First-principles data

Within HSE06 hybrid DFT, InBi₂Se₄ (space group Pbam) is found to have a calculated band gap of 0.00 eV.
Within HISS, the (100) surface of NbRh2Zn (space group I4/mmm) (6.1 Å film) is found to have a calculated band gap of 0.00 eV.
Within DFT (PBEsol), Ga₄NP₂As (112̄0) (space group P3m1) (5.6 Å thick film) is found to have a calculated band gap of 0.93 eV.
Within DFT (PBEsol), NaAcPb₂S₄ (100) (space group I4/mmm) (11.8 Å thick film) is found to have a calculated band gap of 1.56 eV.
ordered Cs₀.₅Rb₀.₅KPtTe₂ (space group C2) was studied in RS-DDH, where its calculated band gap equals 1.77 eV.
ordered Mg₀.₅Hg₁.₅OS (space group C2) was studied in DFT (PBEsol), where its calculated band gap equals 0.00 eV.
MgCu₄P₂ (001) (space group P4₂/mnm) (7.4 Å thick film) was studied in HSEsol, where its calculated band gap equals 0.00 eV.
Within r2SCAN meta-GGA, the (110) surface of Ru2Co2CuAl5 (space group P4/mmm) (6.3 Å film) is found to have a calculated band gap of 0.00 eV.
Within r2SCAN meta-GGA, TiSiO₄ (100) (space group P4̄2₁m) (8.7 Å thick film) is found to have a calculated band gap of 2.54 eV.
Within HISS, ordered Cd₀.₂Hg₀.₄Zn₀.₄Se (100) (space group I4̄m2) (6.3 Å thick film) is found to have a calculated band gap of 2.18 eV.
Ba2HgSbBi (space group Cmc21) was studied in HISS, where its calculated band gap equals 0.39 eV.
SnZnGe₂O₆ (010) (space group C2/c) (10.2 Å thick film) was studied in vdW-DF-C09, where its calculated band gap equals 2.02 eV.
Li₂PdI₆ (space group P3̄1m) was studied in HSE06+D3, where its calculated band gap equals 1.37 eV.
MgSbSe₂I (100) (space group C2/m) (6.6 Å thick film) was studied in GW (G0W0@PBEsol), where its calculated band gap equals 2.36 eV.
As measured, Co3Si (phase not stated) has a band gap of 0 eV (metallic, no gap). Co3Si (space group I4/mcm) was studied in HSEsol, where its calculated band gap equals 0.00 eV.
Within HSE06 hybrid DFT, TaTi4Tl3 (space group Cmmm) is found to have a calculated band gap of 0.00 eV.